Y2Co3Al (R-3m) by r2SCAN meta-GGA -> shortest Co–Co distance 2.58 Å, Co–Al nearest-neighbor distance 2.64 Å, Y–Co nearest-neighbor distance 3.01 Å